First-principles data

With r2SCAN meta-GGA, we obtain for Au3Ag (Pmm2) a lattice constant a of 2.919 Å, a lattice constant b of 4.803 Å, a lattice constant c of 4.992 Å, a density of 16.58 g/cm³, a mean distance to the nearest neighbour of 2.889 Å and a shortest distance from Au to its first shell of neighbours of 2.887 Å.
With DFT (PBEsol), we obtain for V2In (I4/mmm) a bulk modulus of 147 GPa.